Calculated properties

ordered Sn0.5Ge0.25Si0.25 [No. 122], temperature: 300 by Boltzmann equation in PET-MAD, on a structure that the potential relaxed and DFT didn't → isotropic average of the lattice thermal conductivity κ_l at 300 K from MLP-based BTE calculations 33.99 W/(m K), MLIP-BTE lattice thermal conductivity κ_L in the best-conducting direction at 300 K 34.67 W/(m K), MLIP-BTE phonon thermal conductivity at 300 K, minimised over all directions 32.64 W/(m K), κ_ph anisotropy ratio (max/min, 300 K, MLFF + BTE) 1.06, direction-averaged LTC in the isotopically pure limit at 300 K (MLP-based phonon BTE) 37.85 W/(m K), mode-averaged relative phonon linewidth ⟨Γ/ω⟩ (MLFF + BTE, 300 K) 0.51 %
Ta2Ge [Pnma] by r2SCAN → current spin polarisation (positive for majority spin) 0.00 %, lowest Drude plasma frequency in any crystal direction 2.64 eV, plasma frequency maximized over polarization directions 3.60 eV, ρλ product 22.7 10⁻¹⁶ Ω m², minimum ρλ over the transport axes 19.2 10⁻¹⁶ Ω m², ρλ along the worst axis 32.3 10⁻¹⁶ Ω m²